Task: estimate the LDA result for Lu2NS (R3m).
Answer: density of states within about 0.2 eV of the Fermi level 0.395 states/eV per atom and mean Fermi velocity 4.200 10⁵ m/s

Q: What does HLE17 give for Au2SbSn (Pm)?
A: The density of states within about 0.2 eV of the Fermi level is 0.417 states/eV per atom and the mean Fermi velocity is 10.01 10⁵ m/s.